First-principles data

According to DFT (r2SCAN), magnesium incorporated on the aluminum sublattice neighboring carbon incorporated on the aluminum sublattice in α-Al2O3 (R-3c, No. 167) (charge state 0) (remark: such values missed their lab check, which had only other elements) has an initial-state ΔBE(Al 2p) vs. defect-free crystal (single atom at r = 3.4 Å from defect center) of -0.15 eV, an initial-state ΔBE(Al 2p) vs. defect-free crystal (single atom at r = 4.0 Å from defect center) of -0.76 eV and an initial-state ΔBE(Al 2p) vs. defect-free crystal (single atom at r = 4.2 Å from defect center) of -0.19 eV.